## Cs₂Rb₂Li₂BiSb (space group Pm)
WC results
remark: doubtful: it includes the strain energy of another functional's geometry
ΔHf: -0.46 eV per atom

## Ru₅Pt₃ (space group Amm2)
MACE-MPA-0 (machine-learned potential) results
ΔHf: 0.06 eV per atom